{"formula": "SiI4 adsorbed at the Ru/Si-terminated (110) face of CsCl-type RuSi", "xc": "rev-vdW-DF2", "remark": "a pose with a barely broken bond is lower; some starts fell apart, so it may be short-lived", "minimum adsorbate–surface I–Ru distance [angstrom]": 2.78, "maximum I-Si bond length within the adsorbate [angstrom]": 2.58}